Calculated properties

Within DFT (r2SCAN), a Zn atom (with a share of the trapped electrons; neighbours O at 1.94, 1.97 and 2.07 Å; nearest metal Zn at 2.51 Å; 1.54 Å from the defect) at an O vacancy (charge 0; the missing O was bonded to 2 In and 2 Zn; nearest metals Zn at 1.5 Å, Zn at 1.6 Å, In at 2.3 Å, In at 2.6 Å and Zn at 2.9 Å) in indium zinc oxide (amorphous, 1 In per 2 Zn) (remark: a learned potential made the glass) is found to have a gain of s electrons in the atom's sphere (relative to the same atom without the defect) of 0.06.

An In atom (with a share of the trapped electrons; neighbours O at 2.07, 2.26, 2.37 and 2.56 Å; nearest metal In at 2.82 Å; 3.34 Å from the defect) at interstitial H (charge -1; as a hydroxyl; nearest metals In at 2.6 Å, Ga at 2.7 Å, In at 2.8 Å, Ga at 2.8 Å and In at 2.8 Å) in In-Ga-Zn oxide (amorphous, 2:2:1 metal atomic ratio) was studied in DFT (r2SCAN) (remark: a learned potential made the glass; metals trap two of the electrons, and in HSE06 such forms are almost never as stable as charge +1; includes a lasting rearrangement of the glass), where its gain of s electrons in the atom's sphere (relative to the same atom without the defect) equals 0.20.

Within DFT (r2SCAN), an In atom (with a share of the trapped electrons; neighbours O at 2.08, 2.11, 2.14 and 2.30 Å; nearest metal In at 2.86 Å; 1.54 Å from the defect) at an O vacancy (charge 0; the missing O was bonded to 4 In; nearest metals In at 1.5 Å, In at 1.9 Å, In at 2.4 Å, In at 2.6 Å and In at 3.7 Å) in amorphous In-Ga-Zn oxide (In:Ga:Zn = 10:1:1) (remark: a learned potential made the glass; includes a lasting rearrangement of the glass) is found to have a gain of s electrons in the atom's sphere (relative to the same atom without the defect) of 0.09.

An In atom (with a share of the trapped electrons; neighbours O at 2.15, 2.16, 2.23 and 2.32 Å; nearest metal Ga at 2.97 Å; 1.83 Å from the defect) at an O vacancy (charge 0; the missing O was bonded to 1 In and 2 Ga; nearest metals Ga at 1.8 Å, In at 1.8 Å, Ga at 2.6 Å, Ga at 3.3 Å and Ga at 3.3 Å) in In-Ga-Zn oxide (amorphous, 1:4:1 metal atomic ratio) was studied in DFT (r2SCAN) (remark: a learned potential made the glass), where its gain of s electrons in the atom's sphere (relative to the same atom without the defect) equals 0.12.

A Ga atom (with a share of the trapped electrons; neighbours O at 1.86, 1.88 and 1.89 Å; nearest metal Zn at 2.45 Å; 1.65 Å from the defect) at an O vacancy (charge 0; the missing O was bonded to 2 In, 1 Ga and 1 Zn; nearest metals Zn at 1.6 Å, Ga at 1.7 Å, In at 2.4 Å, In at 2.6 Å and In at 3.5 Å) in In-Ga-Zn oxide (amorphous, 2:3:1 metal atomic ratio) was studied in DFT (r2SCAN) (remark: a learned potential made the glass), where its gain of s electrons in the atom's sphere (relative to the same atom without the defect) equals 0.10.

An In atom (with a share of the trapped electrons; neighbours O at 2.16, 2.27, 2.27 and 2.36 Å; nearest metal In at 3.04 Å; 1.6 Å from the defect) at an O vacancy with one H 2.3 Å away (charge -1; as H on metal; the missing O was bonded to 2 In and 1 Zn; the metals nearest to the vacant site are In at 1.6 Å, In at 1.8 Å, Zn at 2.3 Å, Zn at 2.8 Å and Zn at 3.3 Å) in In-Ga-Zn oxide (amorphous, 2:1:2 metal atomic ratio) was studied in DFT (r2SCAN) (remark: a learned potential made the glass; metals trap two of the electrons, and in HSE06 such forms are almost never as stable as charge +1), where its gain of s electrons in the atom's sphere (relative to the same atom without the defect) equals 0.15.

A Ga atom (with a share of the trapped electrons; neighbours O at 1.87, 1.90 and 1.94 Å; nearest metal Ga at 2.51 Å; 1.76 Å from the defect) at an O vacancy (charge 0; the missing O was bonded to 2 Ga and 1 Zn; nearest metals Ga at 1.6 Å, Ga at 1.8 Å, Zn at 2.5 Å, Zn at 3.0 Å and Zn at 3.4 Å) in amorphous Ga-Zn oxide (Ga:Zn = 1:5) was studied in DFT (r2SCAN) (remark: a learned potential made the glass), where its gain of s electrons in the atom's sphere (relative to the same atom without the defect) equals 0.09.

Within DFT (r2SCAN), an In atom (with a share of the trapped electrons; neighbours O at 2.09, 2.11 and 2.15 Å; nearest metal In at 2.85 Å; 3.78 Å from the defect) at interstitial H (charge -1; as a hydroxyl; nearest metals Ga at 2.4 Å, In at 2.7 Å, In at 2.7 Å, In at 2.9 Å and In at 3.1 Å) in In-Ga-Zn oxide (amorphous, 4:1:1 metal atomic ratio) (remark: a learned potential made the glass; metals trap two of the electrons, and in HSE06 such forms are almost never as stable as charge +1; includes a lasting rearrangement of the glass) is found to have a gain of s electrons in the atom's sphere (relative to the same atom without the defect) of 0.07.